DFT results

formula & symmetry & system & functional & remark & strain normal to the (11-20) plane [%] \\
\hline
Al3AsSb2 & P3m1, #156 & -3% biaxial strain in the (11-20) plane & DFT-PBE & - & 2.074 \\
wurtzite LiF & P63mc & -1% biaxial strain in the (11-20) plane & DFT-PBEsol & - & 1.129 \\
PdAg & P3m1, #156 & -1.2% biaxial strain in the (11-20) plane & DFT-PBE & - & 1.350 \\
CoMnY2O6 & P-6m2, #187 & +1% biaxial strain in the (11-20) plane & DFT-PBEsol & not the ground state & -1.059 \\
NiCo2Ti2Si4 & P3m1, #156 & -0.75% biaxial strain in the (11-20) plane & DFT-PBEsol & - & 0.794 \\
ordered Mg0.25Cd0.375Zn0.375O & P3m1, #156 & +1.2% biaxial strain in the (11-20) plane & DFT-PBEsol & - & -1.423 \\
Co6HfGe4Si2 & P-6m2, #187 & -1% biaxial strain in the (11-20) plane & DFT-r2SCAN & - & 0.659 \\
Ti5CN4 & R-3m & -2% biaxial strain in the (11-20) plane & DFT-PBEsol & - & 1.304 \\
InGaNAs & R3m & -1% biaxial strain in the (11-20) plane & DFT-PBEsol & - & 1.770 \\
hexagonal NiFeGe & - & +0.8% biaxial strain in the (11-20) plane & DFT-PBE & - & -1.266 \\
CoRe6Mo & P-6m2, #187 & +2% biaxial strain in the (11-20) plane & DFT-PBEsol & - & -1.667 \\
NiAs-type chromium monotelluride & P6_3/mmc, #194 & +1.2% biaxial strain in the (11-20) plane & DFT-PBEsol & - & -0.806 \\
W2MoO9 & P-3m1 & +2.4% biaxial strain in the (11-20) plane & DFT-PBEsol & - & -1.837 \\
ordered AlP0.5As0.5 & R3m, #160 & -3.6% biaxial strain in the (11-20) plane & DFT-PBEsol & - & 2.708 \\
Co2ZrSi6 & P-3m1 & +1% biaxial strain in the (11-20) plane & DFT-PBE & - & -0.869 \\
TiSiC2 & P6_3mc, #186 & +1.6% biaxial strain in the (11-20) plane & DFT-PBE & - & -0.876 \\
δ-tungsten mononitride & P-6m2, #187 & -0.5% biaxial strain in the (11-20) plane & DFT-PBEsol & - & 0.376 \\
AuScGe & P6_3mc, #186 & +2% biaxial strain in the (11-20) plane & DFT-r2SCAN & - & -1.802 \\
wurtzite indium(III) nitride & P6_3mc, #186 & -0.5% biaxial strain in the (11-20) plane & DFT-PBEsol & - & 0.469 \\
CdHgAsI & R3m & +1.5% biaxial strain in the (11-20) plane & DFT-PBE & - & -1.272 \\
Co7Mo3Ti3 & R3m, #160 & +1.5% biaxial strain in the (11-20) plane & DFT-r2SCAN & - & -1.060 \\
magnesite (magnesium carbonate) & - & -1.5% biaxial strain in the (11-20) plane & DFT-PBE & - & 0.792 \\
Pt5Ca & P6/mmm, #191 & +2% biaxial strain in the (11-20) plane & DFT-PBEsol & - & -1.581 \\
Mo2WZrN4 & P-3m1, #164 & -1% biaxial strain in the (11-20) plane & DFT-PBE & - & 0.761 \\